{"formula": "MoO2Cl2 on the bare (001) surface of TiSi2 in the C54 structure", "case": "molecular adsorption, coverage 0.64 nm⁻²", "xc": "r2SCAN+rVV10", "remark": "partly dissociated, with a bond stretched by over 18%; the thin slab distorts; the surface is metastable, as it has a lower form; at best metastable, as a reacted form is lower in r2SCAN+rVV10", "largest change in Mo-Cl bond length on adsorption [Å]": 0.433}